Simulation summary

Calculations on the reaction Mo(PhEt)2* → Mo(PhEt)* + PhEt* on Mo(110) precovered with 0.6 PhEt per nm² (1.75 nm² cell, PhEt: ethylbenzene) with harmonic transition-state theory on rev-vdW-DF2 (remark: this method missed its lab check on clean surfaces' barriers; the path may rise further; only an estimate, as no saddle converged; may be too fast, as any rise to the separated fragments isn't counted) yield a log₁₀ of the forward rate constant kf (s⁻¹) at 200 °C of 2.8, a log₁₀ of the forward rate constant kf (s⁻¹) at 300 °C of 4.5 and a log₁₀ of the forward rate constant kf (s⁻¹) at 400 °C of 5.7. Calculations on interstitial H near the interface of nitrided SiO2 on 4H-SiC(11-20) (1.4 Å into the amorphous SiO2 from interface 1, bonded to 1 N at charge +1, bonded to 1 Si at charge -1) with HSE06 hybrid DFT (remark: one site in one model; a metastable level; the H stays a proton, with its electrons on the stack's own atoms; this method missed its lab check) yield a thermodynamic transition level ε(0/-1) relative to the 4H-SiC valence band maximum of 1.75 eV, an energy of the 4H-SiC CBM above the 0/-1 transition level of 1.38 eV, a (0/-1) charge transition level above the VBM of amorphous SiO2 of 4.29 eV and a depth of the (0/-1) defect level below the conduction band edge of amorphous SiO2 of 3.18 eV. With r²SCAN ΔSCF on r²SCAN+rVV10 geometries, we obtain for an F atom (bonded to C; one of 6 alike) of intact adsorbed hexafluoroacetylacetone (enol) on Pd(111) (clean surface) (0.95 nm⁻² coverage) (remark: not checked against measurements) a core-level F 1s binding-energy shift (relative to F bonded to C in gaseous Hhfac, a mean over 6 such atoms, after adding the adsorbate-free surface's work function) of -2.14 eV, an initial-state part of the F 1s shift (relative to F bonded to C in gaseous Hhfac, a mean over 6 such atoms, after adding the adsorbate-free surface's work function) of -0.09 eV and a final-state (screening) part of the F 1s shift (relative to F bonded to C in gaseous Hhfac, a mean over 6 such atoms, after adding the adsorbate-free surface's work function) of -2.05 eV. With PBEsol ΔSCF on r²SCAN+rVV10 geometries, we obtain for a Hf atom (bonded to 4 Cl, and to 2 N of the surface) of intact adsorbed HfCl4 on bare GaN(10-10) surface (1.01 nm⁻² coverage) (remark: its lab check passed, but had no case like this; its calibration, in a metal, may not carry over; less sure, as electrons probably drifted into a level that the hole pulls down; less sure for a transition metal in a compound) a Hf 4f7/2 binding energy (referenced to the vacuum level of the adsorbate-free surface, calibrated to one measured line) of 21.90 eV. Calculations on an interstitial magnesium atom (Mg_i) in cubic cadmium(II) telluride with DD-RSH-CAM (remark: a further charge may be stable; a lower state may be missing; this method missed its lab check) yield a maximum stable charge state of 2 e and a lower limit of the stable charge states of 0.00 e. With r²SCAN+rVV10, we obtain for a short-circuited W(110)/Hf0.5Zr0.5O2(001)/W(110) capacitor with a polar Pca2_1 film (8 cation planes thick, ordered alloy, bcc W strained to fit the film, abrupt single-domain model, polarization counted from cubic fluorite, with Ru in place of the metal of the electrode's first plane at its top interface, polarized away from the top interface, planes counted from the interface that the polarization points away from) (remark: not checked against measurements) an electronic density of states D(EF) in cation layer 7 of 0.0089 per eV per cation and an electronic density of states D(EF) in cation layer 8 of 0.22 per eV per cation. Calculations on amorphous Ru50Ti50 with one Ru atom replaced by Ag (mean value over the sites sampled) with RPBE on r²SCAN geometries (remark: not checked against measurements; a learned potential made the glass; sites were chosen for an easy hop of the host's atom) yield an attractive interaction energy with a neighbouring Ru vacancy (negative if repulsive) of 0.06 eV. With r2SCAN meta-GGA, we obtain for an O atom (bonded to 1 In and 2 Ga; 2.62 Å from the defect) at an O vacancy holding two H (charge 0; as two H on metals; the missing O was bonded to 1 In and 2 Ga; nearest metals Ga at 2.0 Å, Ga at 2.1 Å, In at 2.4 Å, In at 2.9 Å and Ga at 3.6 Å) in amorphous oxide of In and Ga in the atomic ratio 2:1 (remark: not checked against measurements; a learned potential made the glass; with the core hole its sign may differ) an O 1s binding energy shift without final-state effects, relative to the O average in the defect-free film of 0.61 eV and an O 1s binding energy shift without final-state effects, relative to the same atom in the absence of the defect of 0.07 eV. With r²SCAN+rVV10, we obtain for the short-circuited Cr/PbTiO3/Cr heterostructure (tetragonal P4mm film, all layers (001)-oriented) (16 cation planes thick, ending in TiO2 below and PbO above, bcc Cr strained to fit the film, abrupt single-domain model, polarized away from the top interface, planes counted from the interface that the polarization points away from) (remark: not checked against measurements) an out-of-plane polar cation–anion displacement in cation layer 7 of 0.46 angstrom, an out-of-plane polar cation–anion displacement in cation layer 8 of 0.33 angstrom, an out-of-plane polar cation–anion displacement in cation layer 9 of 0.45 angstrom, an out-of-plane polar cation–anion displacement in cation layer 10 of 0.32 angstrom, an out-of-plane polar cation–anion displacement in cation layer 11 of 0.43 angstrom and an out-of-plane polar cation–anion displacement in cation layer 12 of 0.31 angstrom. Calculations on V_O with 2 added F near the a-HfO2/a-InGa3Zn2O8 interface (0.7 Å from interface 1 on the amorphous InGa3Zn2O8 side) with HSE06 hybrid DFT (remark: one site in one model; a nearby site is lower; a lower state of another sort isn't counted; a lower structure may be missing; not checked against measurements) yield a binding energy (positive if bound) relative to 2 separate atoms of interstitial F 5.4 Å into the amorphous InGa3Zn2O8, Fermi level at the VBM of amorphous InGa3Zn2O8 of 1.96 eV and a BE (positive if bound) vs. 2 separate interstitial F 5.4 Å into a-InGa3Zn2O8, EF at the a-InGa3Zn2O8 gap centre of 1.96 eV. Calculations on Fe on Ga's site next to Mg on Ga's site in β-Ga2O3 in C2/m (charge 0, spin 2, on the Ga site with 6 O at a mean 2.00 Å and the Ga site with 6 O at a mean 2.00 Å, about C1 symmetry, nucleus: Mg with 6 O at 1.99 to 2.16 Å, part of the defect, 3.05 Å from the atom with the most spin) with HSE06 hybrid DFT (remark: the isotropic part lacks core polarization) yield a ²⁵Mg isotropic hyperfine coupling constant of -0.58 MHz and a b(²⁵Mg) = (A∥ − a)/2 of -0.20 MHz. With LC-ωPBE-D3(BJ)/SMD//B3LYP-D4, we obtain for the SiF3(CH2CH3) + H2O reaction yielding CH3(CH3) + SiF3(OH) in water (undissociated species, c = 1 mol/L, pure H2O as implicit solvent only) (remark: checked against only a few measurements) a ΔG at 25 °C of -84.1 kJ/mol.